Calculated properties

formula, system, method, remark, "Ea,rev (from separately adsorbed products) [eV]", saddle-point energy with respect to the gaseous reactant [eV], "TS energy shift, covered minus clean surface, gas-referenced [eV]"
the reaction HCOOH* → HCO* + OH* on Rh(211) precovered with 5.6 Cl per nm², 1.07 nm² cell, RPBE//rev-vdW-DF2, "the barrier may be too high, as the path starts above the reactants' lowest state; the layer rearranges into a higher form than its reference, and a lower one may exist", 0.87, 1.64, 1.13